SiClF adsorbed on Ni/Si-terminated NiSi(111) / rev-vdW-DF2 (remark: some starts fell apart, so it may be short-lived) / shortest Si_ads–Si_surf distance: 2.37 Å / F–Si bond length in the adsorbate: 1.61 Å / Si–Cl bond length in the adsorbate: 2.08 Å
Ce-doped monoclinic ZrO2 (space group P21/c), 12.5% of cation sites, with the dopants filling adjacent cation planes one after another normal to the b axis of the polar phase, fully relaxed Zr28Ce4O64 supercell / r2SCAN+rVV10 / ⟨Z*⟩ of Ce: 5.53 e / ⟨Z*⟩ of Zr: 5.37 e / ⟨Z*⟩ of O: -2.69 e
monoclinic HfO2 (P21/c, #14), Ir interstitial, total magnetic moment 2 μB for q = +5 and 1 μB for q = +4 / hybrid DFT (HSE06) (remark: an unsure charge correction; the host also self-traps holes; such barriers missed their lab check, and real ones can be far lower) / classical hole capture barrier at charge +4 from the configuration coordinate diagram: 0.21 eV / activation barrier for capture of a hole at charge +4, Marcus model: 0.21 eV
α-Al2O3 (R-3c, #167), Ru incorporated on the Al sublattice, total magnetic moment 1 μB for q = 0 and 0 μB for q = -1 / DFT (r2SCAN) (remark: such energies were too low in their lab check) / E_em^vert (e⁻ capture, initial q = 0): 2.43 eV / optical ionization energy (vertical) for electron detrapping from charge -1: 4.53 eV / vertical photoluminescence energy for hole capture at charge -1: 2.62 eV / vertical photoionisation energy for hole release from charge state 0: 4.72 eV
RuAl (CsCl prototype), Σ5 (310)[001] symmetric tilt GB, W on Al site, area per solute atom of 0.84 nm² / RPBE (remark: not checked against measurements) / ΔE_seg for the lowest-energy segregation site, bulk RuAl substitutional reference (negative = attractive): 0.40 eV
amorphous InGaZnO_x (In/Ga/Zn molar ratio 2/1/2), Ga atom (bonded to 4 O; to 5 O without the defect; 2.14 Å from the defect) at an O vacancy holding one H (charge +1; as H on metal; the missing O was bonded to 1 In and 2 Ga; nearest metals Ga at 2.1 Å, Ga at 2.4 Å, In at 2.7 Å, Zn at 3.2 Å and Zn at 3.2 Å) / DFT (r2SCAN) (remark: such values missed their lab check; a learned potential made the glass) / C_Q (e²qQ/h) of ⁷¹Ga: 14.5 MHz / η (EFG): 0.56
reaction Mo(N(CH3)2)4* → Mo(CH3NCH2)(N(CH3)2)3* + H* on Mo(110) precovered with 9.1 NH per nm², slab cell with a surface area of 1.75 nm² / optB88-vdW//rev-vdW-DF2 (remark: the same calculation in rev-vdW-DF2 missed its lab check on clean surfaces' barriers; the layer rearranges into a higher form than its reference, and a lower one may exist) / E_TS − E_IS, with the adsorbed reactant as initial state: 0.56 eV / E_TS − E(gas-phase reactant): -0.72 eV / transition-state destabilisation relative to the clean surface, both energies referenced to the gas (positive = less stable): 2.81 eV
Hf0.5Zr0.5O2:Sc (Pca2₁, 6.25% cation-site substitution, 1.56% of O sites vacant for charge balance), film orientation (001), biaxial strain -2%, alloy model: one Hf15Zr15Sc2O63 SQS, domain state: single, tensor axes: 1 = long axis, 3 = P direction from the fluorite reference / DFT-PBEsol (remark: not checked against measurements) / piezoelectric coefficient e31: -0.55 C m⁻² / piezoelectric coefficient e32: -1.52 C m⁻² / piezoelectric coefficient e15: 0.00 C m⁻² / piezoelectric coefficient e24: 0.85 C m⁻²
Pd2B (Pnnm, #58) / DFT-PBEsol (remark: not checked against measurements) / Fermi surface area (both spin channels included): 25.8 Å⁻² / Fermi velocity averaged over the Fermi surface: 7.93 ×10⁵ m/s / g(E_F), electronic density of states per atom at the Fermi level: 0.269 states/(eV atom)
slab model of the tetragonal ZrO2 (101) surface (P42/nmc, free-standing, 2 cation layers), lattice allowed to relax in the film plane, areas evaluated as cut, nothing adsorbed, axes of the 3.6 × 3.6 × 5.2 Å cell / r2SCAN+rVV10 (remark: not checked against measurements; the film left that phase as it relaxed, and what it became depends on the search; the k-mesh can miss a band edge) / IP (average of both sides): 7.77 eV / E_vac − E_CBM averaged over both faces: 3.19 eV / calculated VBM–CBM gap (counting any surface states): 4.6 eV
an O vacancy near the interface of orthorhombic Hf0.5Zr0.5O2(100) on amorphous SiO2, 5.9 Å into the orthorhombic Hf0.5Zr0.5O2 from interface 1, at a site bonded to 1 Hf + 2 Zr / hybrid DFT (HSE06) (remark: one site in one model) / net spin polarization N↑ − N↓ in charge state +2: 0.00 Bohr magnetons / shortest distance between neighbouring atoms across the vacancy, Hf-Zr, charge state +2: 3.83 Å
amorphous InGaZnO_x (In/Ga/Zn molar ratio 1/3/6), H atom (of a hydroxyl; nearest O at 0.980 and 1.76 Å; its O has Zn at 1.93 Å (which has 4 O), Zn at 1.98 Å (4 O)) at interstitial H (charge -1; as a hydroxyl; nearest metals Zn at 2.4 Å, Zn at 2.5 Å, Zn at 2.6 Å, Ga at 2.6 Å and Zn at 3.0 Å) / DFT (r2SCAN) (remark: such values missed their lab check, which had only other elements; a learned potential made the glass; metals trap two of the electrons, and in HSE06 such forms are almost never as stable as charge +1; includes a lasting rearrangement of the glass) / ²H C_Q: 0.242 MHz / η (EFG): 0.06
Mo3Si (Pm-3n, #223), carbon displaced off-center from the silicon lattice site / PBEsol + defect scattering theory (remark: not checked against measurements) / Δρ_0/c in the dilute limit: 6.05 μΩ cm per at.%
amorphous InGaZnO_x (In/Ga/Zn molar ratio 3/1/2), In atom (bonded to 5 O; 2.12 Å from the defect) at an O vacancy (charge +2; the missing O was bonded to 3 In; nearest metals In at 2.1 Å, In at 2.2 Å, In at 2.6 Å, In at 2.7 Å and Zn at 3.6 Å) / LAK on r2SCAN geometries (remark: such values missed their lab check, which had only other elements; a learned potential made the glass) / ¹¹⁵In quadrupolar coupling constant C_Q: 199 MHz
isolated neutral W–Pb atom pair, lowest state found, head-on (180° c.m. scattering), c.m. energies / scalar-relativistic MP2 (remark: not checked against measurements) / minimum internuclear distance at a collision energy of 300 eV: 1.032 Å
initially bare amorphous InGaZnO4, after adsorbing 6.0 HF per nm², removal of one surface atom as GaF3(g), 1.16 nm² cell / rev-vdW-DF2//r2SCAN+rVV10 (remark: not checked against measurements; a rebuilt layer, which a real surface needn't reach; an upper bound; one patch of a glass that a learned potential made) / energy required for removal at the least strongly held site found, any ligands being taken from the surface: 3.84 eV
the gas-phase ion-pair formation e⁻ + SiCpF2 → SiCpF⁺ + F⁻ + e⁻ / CCSD(T)//ωB97X-D3(BJ) (remark: not checked against measurements) / 0 K thermochemical limit for the reaction: 9.37 eV
porous OSG low-k dielectric (SiCOH) with Si:CH3 = 3:2 (represented by Si27C18O45H54), reaction Si-O + H2O → Si-OH + H-O of one molecule with one Si-O bond, one site chosen for a low-lying TS, d(Si–O) = 1.61 Å, ∠Si–O–Si = 148°, 4 O on the attacked Si, 2 Si on the leaving O / transition-state theory on r2SCAN+rVV10 (remark: not checked against measurements; the glass is a bond-switching model; no tunnelling or back reaction) / log₁₀(k_0/s⁻¹) at 25 °C, with the zero-point term absorbed into the prefactor k_0: 13.2 / log10 of the rate constant in s⁻¹ from the pre-reaction complex at 400 °C: 2.1 / reaction rate per bond at 400 °C in equilibrium with a gas reservoir at 1 bar (log10 of the value in s⁻¹): -2.0 / log₁₀(k_0/s⁻¹) at 400 °C, with the zero-point term absorbed into the prefactor k_0: 12.1 / log10 of the rate constant in s⁻¹ from the pre-reaction complex at 900 °C: 6.1 / reaction rate per bond at 900 °C in equilibrium with a gas reservoir at 1 bar (log10 of the value in s⁻¹): 1.1
cleavage of the Hf–O bond of Hf(OH)3–OSi(OH)3, a molecular model of hafnium silicate, by HF together with H3O⁺ in water, 3 additional explicit water molecules, 1 M preassociated etchant, incoming ligand binds to the metal first / ωB97M-V/SMD//B3LYP-D4 (remark: this method missed its lab check; the metal has fewer neighbors than in many solids, so may react far more easily than its film; the metal may hold too few waters; ωB97M-V's barriers on metals are below measured ones; forms with a further bridge, which can be much lower, were left out) / overall free-energy barrier ΔG‡ (25 °C, largest climb from the reactants or any earlier minimum): 62.6 kJ/mol / base-10 logarithm of the per-bond Eyring rate in s⁻¹ at 25 °C and a pre-associated etchant concentration of 1 mol L⁻¹: 1.8
bare (100) face of MgO, Cl atom (bonded to Si, and to Mg of the surface) of intact adsorbed SiMe3Cl, adsorbed at an areal density of 0.71/nm² / r2SCAN ΔSCF on r2SCAN+rVV10 geometries (remark: not checked against measurements; at best metastable, as a reacted form is lower) / ΔE_B(Cl 2p3/2) vs. Si-bound Cl in SiMe3Cl(g): -0.45 eV / initial-state part of the Cl 2p3/2 shift (relative to Cl bonded to Si in gaseous SiMe3Cl): 0.53 eV / final-state (screening) part of the Cl 2p3/2 shift (relative to Cl bonded to Si in gaseous SiMe3Cl): -0.98 eV
4H-SiC with SiO2 films on its polar faces (model 3), O atom (bonded to 2 Si at 1.59 to 1.60 Å with an angle of 162°; 3.4 Å from the defect's centre; 1.9 Å into the amorphous SiO2 from the interface at the C face (000-1) of 4H-SiC) at a C dangling bond (backed by three Si) with added F (charge 0; at the interface at the C face (000-1) of 4H-SiC) in a stack / PBEsol ΔSCF on HSE06 geometries (remark: atoms' shifts narrowly missed their lab check; one small model of the interface) / core-level shift (CLS) of O 1s from its mean binding energy inside the pristine (defect-free) amorphous SiO2: -0.31 eV / initial-state contribution to the O 1s core-level shift relative to the mean line position inside defect-free amorphous SiO2: -0.08 eV / core-hole screening part of the oxygen 1s XPS peak shift from the mean position inside the defect-free amorphous SiO2 layer: -0.23 eV
InAs (F-43m, #216), tensile loading in the [100] direction, uniaxial stress state / DFT (r2SCAN) (remark: not checked against measurements) / engineering strain at the peak of the tensile stress–strain curve: 32.5 %
wurtzite AlN, O interstitial, in the lowest-energy configuration along its migration path / hybrid DFT (HSE06) (remark: not checked against measurements) / lowest of the three principal elastic dipole components, charge -2, Fermi level pinned to the VBM (positive = lattice dilation): 3.5 eV / second-largest principal value of the elastic dipole tensor P_ij at q = -2 with the Fermi level at the valence band edge (positive sign for expansion): 20.9 eV / largest principal elastic dipole component, q = -2, Fermi level referenced to and set at the VBM (positive sign for lattice dilation): 20.9 eV
outward diffusion of H at the Si-terminated CoSi2(111) surface, 2.0 H atoms/nm², from its most stable site up to 2.58 Å deep to that on the surface, no tunneling / BEEF-vdW + harmonic transition-state theory on rescaled rev-vdW-DF2 geometries and vibrations (remark: not checked against measurements; the thin clean slab is slightly more stable with its upper planes slid) / log10 of the rate coefficient in 1/s at 200 °C: 12.0 / log10 of the rate coefficient in 1/s at 300 °C: 12.2 / log10 of the rate coefficient in 1/s at 400 °C: 12.4
2H-WSe2, La incorporated on the W sublattice / DD-RSH-CAM (remark: the carriers may be the host's own; not converged with the cell's size; unreliable, as a larger cell changes the relaxation energy greatly; this method missed its lab check on levels) / mean phonon energy E_ph for capture of an electron by the 0 charge state: 19 meV
NiSi2 (Fm-3m), interstitial Si / DFT (r2SCAN) (remark: this method missed its lab check on diffusion in compounds; its lowest form is Si on Ni's site plus Ni interstitial; which defect holds an off-stoichiometry is unsure) / activation energy for diffusion (formation + migration), stoichiometric crystal at 300 °C: 4.65 eV
SiO2(101) surface (α-cristobalite) bearing 4.9 OH/nm² as single silanols, reaction O-Mg(C5H5)* + H2O → O-Mg(OH)* + CpH (co-reactant's ligand exchange; following O-H* + MgCp2 → O-Mg(C5H5)* + CpH; the grafted Mg is bonded to one O and one OH of the surface), in-plane supercell area 1.63 nm² / transition-state theory on HSE06-D3(BJ)//r2SCAN+rVV10 (remark: r2SCAN+rVV10 missed its lab check on barriers; the products lie above the transition state) / log10 of the surface reaction rate constant in s⁻¹, starting from the adsorbed state, at 400 °C: 8.4
the reaction Ru(OH)* → RuO* + H* on Ru(0001) / harmonic transition-state theory on r2SCAN+rVV10//rev-vdW-DF2 (remark: the same calculation in rev-vdW-DF2 missed its lab check on barriers) / 200 °C forward rate constant, log10(k/s⁻¹): -0.3 / 300 °C forward rate constant, log10(k/s⁻¹): 1.8 / 400 °C forward rate constant, log10(k/s⁻¹): 3.3 / log10(k_rev/s⁻¹) at 300 °C, per site at unit coverages: 2.9
the reaction RuCl2* → RuCl* + Cl* on Ru/Si-terminated CsCl-type RuSi(110) / rev-vdW-DF2 / Ru–Cl distance in the transition state, breaking bond: 3.66 Å / rigid-slab imaginary frequency at the first-order saddle point, given as a positive number: 37 cm-1 / net QTAIM charge on the adsorbate in the transition state: -1.43 e / ZPE difference between transition state and initial state: -0.02 eV
gaseous Rh(CO)2⁺, singlet, cation of: dicarbonylrhodium / ωB97X-D3(BJ) (remark: a ground state's spin is unsure) / stockholder (Hirshfeld) charge on Rh: 0.62 e / q_Hirshfeld per CO ligand: 0.19 e
gas-phase dissociation MoCl(NMe2) → Mo(NMe2) + Cl / PBE0-D3(BJ)//ωB97X-D3(BJ) (remark: not checked against measurements) / bond cleavage energy at 0 K: 4.56 eV
CH3NH_ad → CH3N_ad + H_ad on PtSi (011) (Si-terminated, axes b < a < c) / harmonic transition-state theory on r2SCAN+rVV10//rev-vdW-DF2 (remark: the same calculation in rev-vdW-DF2 missed its lab check on barriers) / 200 °C forward rate constant, log10(k/s⁻¹): -5.9 / 300 °C forward rate constant, log10(k/s⁻¹): -2.6 / 400 °C forward rate constant, log10(k/s⁻¹): -0.4